First-principles data

## orthorhombic perovskite yttrium scandate
DFT (r2SCAN) results
density: 4.93 g/cm³
ΔE vs. competing phases: 15 meV per atom
cohesive energy: 7.19 eV/atom
observed: density = 4.931 g/cm³ (perovskite, from unit-cell volume)

## Sr2CuO4 (I4/mmm)
DFT (r2SCAN) results
density: 5.54 g/cm³
ΔE vs. competing phases: 33 meV per atom
cohesive energy: 4.71 eV/atom

## In4SbAs3 (P-43m)
r²SCAN+rVV10 results
density: 5.63 g/cm³
ΔE vs. competing phases: 18 meV per atom
cohesive energy: 3.12 eV/atom
N(E<sub>F</sub>): 0.00 per eV per atom

## KAs<sub>4</sub>O<sub>6</sub>(N<sub>3</sub>) (P6/mmm, No. 191)
DFT (r2SCAN) results
density: 3.49 g/cm³
ΔE vs. competing phases: 99 meV per atom
cohesive energy: 4.11 eV/atom